First-principles data

revPBE gives a 2D form of Bi1 Sb1 Se3 (+4.8% in-plane biaxial strain) a computed Eg of 0.16 eV.

DFT-LDA predicts that buetschliite (K2CaC2O6) (under biaxial strain of -2% in the (10-10) plane) has a computed Eg of 4.31 eV.

LAK gives ordered Ta0.6Nb0.4C (R-3m) (uniaxially strained by +2% along [11-20]) a computed Eg of 0.00 eV.

DFT-LDA gives Ba2 O6 Se1 Zn1 (Fm-3m) (fixed Ba2ZnTeO6 cell) a computed Eg of 0.00 eV.

GGA-PBE gives a 2D form of Ge1 Sb2 Te4 a computed Eg of 0.33 eV.

PBE0 predicts that CaInNH2 (P-6m2) (at 3 GPa) has a computed Eg of 2.27 eV.

GGA-PBEsol predicts that K1 Mn1 S2 (C2/c) (remark: doubtful: the gap is so narrow that the bands may be crossed or inverted) has a computed Eg of 0.14 eV.

GGA-PBE gives ordered Mg0.25Cd0.25Zn0.5Se (P3m1) a computed Eg of 0.90 eV.